Compound & Symmetry & Method & Remark & Alloy formation enthalpy from the R3 parent compounds ScBiAl₂O₆ and ScBiGa₂O₆ [meV atom⁻¹] \\
\hline
ScBiAlGaO₆ & R3 & rSCAN & doubtful: it includes the strain energy of another functional's geometry & 8.708 \\